DFT results

Within r2SCAN, TiV5C3 (C2/m) is found to have an interband contribution to ε2 at 3 eV of 14 and an interband contribution to ε2 at 5 eV of 8.9.
orthorhombic Bi4InSr (Cmcm) was studied in r2SCAN+rVV10, where its interband contribution to ε2 at 3 eV equals 8.1 and its interband contribution to ε2 at 5 eV equals 5.1.
Within r2SCAN, tetragonal InIrY2 (P4/mmm) is found to have an interband contribution to ε2 at 0.5 eV of 41, an interband contribution to ε2 at 0.75 eV of 28, an interband contribution to ε2 at 1 eV of 26, an interband contribution to ε2 at 1.25 eV of 28, an interband contribution to ε2 at 1.5 eV of 19 and an interband contribution to ε2 at 2 eV of 13.
Within r2SCAN, tetragonal Sn2AuPtBa (P4/nmm) is found to have an interband contribution to ε2 at 3 eV of 6.5 and an interband contribution to ε2 at 5 eV of 7.1.
Ca3ScAl8 (P3m1) was studied in r2SCAN, where its interband contribution to ε2 at 0.5 eV equals 107, its interband contribution to ε2 at 0.75 eV equals 56, its interband contribution to ε2 at 1 eV equals 32, its interband contribution to ε2 at 1.25 eV equals 22, its interband contribution to ε2 at 1.5 eV equals 18 and its interband contribution to ε2 at 2 eV equals 21.
orthorhombic Sc3CBi (Cmcm) was studied in r2SCAN, where its interband contribution to ε2 at 0.5 eV equals 16, its interband contribution to ε2 at 0.75 eV equals 19, its interband contribution to ε2 at 1 eV equals 17, its interband contribution to ε2 at 1.25 eV equals 12, its interband contribution to ε2 at 1.5 eV equals 9.5 and its interband contribution to ε2 at 2 eV equals 11.
BaPdPtAl2 (P4/nmm) was studied in r2SCAN, where its interband contribution to ε2 at 0.5 eV equals 64, its interband contribution to ε2 at 0.75 eV equals 40, its interband contribution to ε2 at 1 eV equals 35, its interband contribution to ε2 at 1.25 eV equals 31, its interband contribution to ε2 at 1.5 eV equals 21 and its interband contribution to ε2 at 2 eV equals 12.
orthorhombic Pd4Mg4Ca3 (Immm) was studied in r2SCAN, where its interband contribution to ε2 at 3 eV equals 6.0 and its interband contribution to ε2 at 5 eV equals 2.7.
Within r2SCAN+rVV10, trigonal Y3Se2 (P-3m1) is found to have an interband contribution to ε2 at 0.5 eV of 50, an interband contribution to ε2 at 0.75 eV of 38, an interband contribution to ε2 at 1 eV of 25, an interband contribution to ε2 at 1.25 eV of 19, an interband contribution to ε2 at 1.5 eV of 17 and an interband contribution to ε2 at 2 eV of 11.
orthorhombic Ga3Ni (Cmcm) was studied in r2SCAN, where its interband contribution to ε2 at 3 eV equals 21 and its interband contribution to ε2 at 5 eV equals 7.4.
Within r2SCAN, rhombohedral In6RuMg12 (R-3) is found to have an interband contribution to ε2 at 0.5 eV of 137, an interband contribution to ε2 at 0.75 eV of 95, an interband contribution to ε2 at 1 eV of 71, an interband contribution to ε2 at 1.25 eV of 54, an interband contribution to ε2 at 1.5 eV of 40 and an interband contribution to ε2 at 2 eV of 28.
Within r2SCAN, tetragonal RuY2LaSr (P4/mmm) is found to have an interband contribution to ε2 at 3 eV of 15 and an interband contribution to ε2 at 5 eV of 2.9.
tetragonal Al14V (P42/mnm) was studied in r2SCAN, where its interband contribution to ε2 at 0.5 eV equals 199, its interband contribution to ε2 at 0.75 eV equals 133, its interband contribution to ε2 at 1 eV equals 107, its interband contribution to ε2 at 1.25 eV equals 83, its interband contribution to ε2 at 1.5 eV equals 68 and its interband contribution to ε2 at 2 eV equals 48.
Within r2SCAN, LaNi3Ge2 (P63/mmc) is found to have an interband contribution to ε2 at 3 eV of 9.0 and an interband contribution to ε2 at 5 eV of 7.7.
NbSb2 (I4/mcm) was studied in r2SCAN, where its interband contribution to ε2 at 0.5 eV equals 54, its interband contribution to ε2 at 0.75 eV equals 24, its interband contribution to ε2 at 1 eV equals 13, its interband contribution to ε2 at 1.25 eV equals 11, its interband contribution to ε2 at 1.5 eV equals 15 and its interband contribution to ε2 at 2 eV equals 22.
Within r2SCAN, hexagonal InCuNd (P-62m) is found to have an interband contribution to ε2 at 0.5 eV of 50, an interband contribution to ε2 at 0.75 eV of 34, an interband contribution to ε2 at 1 eV of 33, an interband contribution to ε2 at 1.25 eV of 31, an interband contribution to ε2 at 1.5 eV of 25 and an interband contribution to ε2 at 2 eV of 20.
Within r2SCAN+rVV10, monoclinic ScLa5Se6 (C2/m) is found to have an interband contribution to ε2 at 0.5 eV of 21, an interband contribution to ε2 at 0.75 eV of 6.7, an interband contribution to ε2 at 1 eV of 3.6, an interband contribution to ε2 at 1.25 eV of 3.2, an interband contribution to ε2 at 1.5 eV of 2.7 and an interband contribution to ε2 at 2 eV of 2.3.
Within r2SCAN, monoclinic Zn11AuBa (C2/m) is found to have an interband contribution to ε2 at 3 eV of 11 and an interband contribution to ε2 at 5 eV of 3.3.
hexagonal Sc4C2SbSe (P-6m2) was studied in r2SCAN, where its interband contribution to ε2 at 3 eV equals 8.0 and its interband contribution to ε2 at 5 eV equals 8.7.
Within r2SCAN, CaLaNiAu (Amm2) is found to have an interband contribution to ε2 at 3 eV of 10 and an interband contribution to ε2 at 5 eV of 4.3.
tetragonal Ag2Mg4Y (P42/mnm) was studied in r2SCAN, where its interband contribution to ε2 at 0.5 eV equals 101, its interband contribution to ε2 at 0.75 eV equals 65, its interband contribution to ε2 at 1 eV equals 37, its interband contribution to ε2 at 1.25 eV equals 25, its interband contribution to ε2 at 1.5 eV equals 20 and its interband contribution to ε2 at 2 eV equals 15.
orthorhombic Zn2Rh3Ge (Cmmm) was studied in r2SCAN, where its interband contribution to ε2 at 3 eV equals 13 and its interband contribution to ε2 at 5 eV equals 5.1.
tetragonal Ga4Rh5Mo (P4/mmm) was studied in r2SCAN, where its interband contribution to ε2 at 3 eV equals 16 and its interband contribution to ε2 at 5 eV equals 6.6.
cubic IrCoTiHf (F-43m) was studied in r2SCAN, where its interband contribution to ε2 at 3 eV equals 21 and its interband contribution to ε2 at 5 eV equals 17.
Within r2SCAN+rVV10, cubic Y6SrTe8 (Fm-3m) is found to have an interband contribution to ε2 at 3 eV of 5.9 and an interband contribution to ε2 at 5 eV of 7.2.
hexagonal SnCdYb (P-62m) was studied in r2SCAN, where its interband contribution to ε2 at 0.5 eV equals 31, its interband contribution to ε2 at 0.75 eV equals 37, its interband contribution to ε2 at 1 eV equals 19, its interband contribution to ε2 at 1.25 eV equals 17, its interband contribution to ε2 at 1.5 eV equals 18 and its interband contribution to ε2 at 2 eV equals 33.
Within r2SCAN, orthorhombic RhZrY (Pnma) is found to have an interband contribution to ε2 at 3 eV of 16 and an interband contribution to ε2 at 5 eV of 9.8.
tetragonal AlSc2Ge2 (P4/mbm) was studied in r2SCAN, where its interband contribution to ε2 at 0.5 eV equals 33, its interband contribution to ε2 at 0.75 eV equals 29, its interband contribution to ε2 at 1 eV equals 22, its interband contribution to ε2 at 1.25 eV equals 22, its interband contribution to ε2 at 1.5 eV equals 22 and its interband contribution to ε2 at 2 eV equals 25.
Within r2SCAN, hexagonal GaRhSc (P-62m) is found to have an interband contribution to ε2 at 3 eV of 16 and an interband contribution to ε2 at 5 eV of 8.3.
cubic BiIrMg (F-43m) was studied in r2SCAN, where its interband contribution to ε2 at 3 eV equals 9.2 and its interband contribution to ε2 at 5 eV equals 4.8.
Within r2SCAN, Mo2Rh6Pt (Fmmm) is found to have an interband contribution to ε2 at 3 eV of 24 and an interband contribution to ε2 at 5 eV of 6.1.
Within r2SCAN, orthorhombic Zn4Ni4La3 (Immm) is found to have an interband contribution to ε2 at 3 eV of 12 and an interband contribution to ε2 at 5 eV of 5.3.